Within HSE06 hybrid DFT, Pb₃ZrTi₂O₉ [Pmm2, no. 25] is found to have a theoretical band gap of 3.39 eV.
In the lab, GeTe2 (phase not stated) shows an optical gap of 0.82 eV (film, annealed at 100 °C, partly crystallised, Tauc plot). GeTe₂ [P-3m1, no. 164] was studied in optB86b-vdW, where its theoretical band gap equals 0.00 eV.
PbSi₃ [P-4m2, no. 115] was studied in r²SCAN+rVV10, where its theoretical band gap equals 0.00 eV.
Within HSE06 hybrid DFT, Nb₃TeI₇ [R3m, no. 160] is found to have a theoretical band gap of 1.23 eV.
Pd2Se3 [Pmmn] was studied in r²SCAN+rVV10, where its theoretical band gap equals 0.14 eV.
Within DD-RSH-CAM with spin-orbit coupling, InSiS3 [P-31m] is found to have a theoretical band gap of 2.47 eV.
Within r²SCAN+rVV10, BiScS3 [R3c] is found to have a theoretical band gap of 1.88 eV.
Within G0W0 with spin-orbit coupling, Ag₂CdSiTe₂Se₂ [C2, no. 5] is found to have a theoretical band gap of 1.59 eV.
As measured, MgTe (P63mc) has a band gap of 3.49 eV (β, wurtzite, direct). Within HSE06 hybrid DFT, wurtzite MgTe [P6₃mc, no. 186] is found to have a theoretical band gap of 3.36 eV.
Within HSE06 hybrid DFT, PdIr₂F₉ [P-1, no. 2] is found to have a theoretical band gap of 0.56 eV.
Cu₂CoTeO₆ [Ibca, no. 73] was studied in r²SCAN+U+rVV10, where its theoretical band gap equals 1.18 eV.
NaSiS₂ [P2/m, no. 10] was studied in HSE06 hybrid DFT, where its theoretical band gap equals 2.75 eV.
Within HSE06 hybrid DFT, CaZn2As2 [P-3m1] is found to have a theoretical band gap of 1.30 eV.
half-Heusler ZrRhSb was studied in HSE06 hybrid DFT, where its theoretical band gap equals 1.56 eV.
Within HSE06 hybrid DFT, Mg3In2Se6 [R-3m] is found to have a theoretical band gap of 1.57 eV.
Within r²SCAN+rVV10, Zn₃SeS₂ [Cc, no. 9] is found to have a theoretical band gap of 2.38 eV.
Experiment gives Ga2Te3 (F-43m) a band gap of 1.1 eV (298 K). Within vdW-DF-cx, Ga₂Te₃ [Cc, no. 9] is found to have a theoretical band gap of 0.61 eV.
Within HSE06 hybrid DFT, beta-LuBO₃ is found to have a theoretical band gap of 7.00 eV.
Sr₈Bi₄H₂O [I4/mmm, no. 139] was studied in HSE06 hybrid DFT, where its theoretical band gap equals 1.50 eV.
ordered MgTe₀.₈Se₀.₂ [I-4m2, no. 119] was studied in HSEsol, where its theoretical band gap equals 3.03 eV.
Ba₂HfS₄ [I4/mmm, no. 139] was studied in DD-r²SCANH with spin-orbit coupling, where its theoretical band gap equals 2.10 eV.
Within HSE06 hybrid DFT, ordered Mg₀.₁₂₅Zn₀.₈₇₅O [P3m1, no. 156] is found to have a theoretical band gap of 2.82 eV.
Sc₂SiTe [I4₁/amd, no. 141] was studied in HSE06 hybrid DFT, where its theoretical band gap equals 0.00 eV.
Within r2SCAN meta-GGA, La₃As₂Te [P-3m1, no. 164] is found to have a theoretical band gap of 0.00 eV.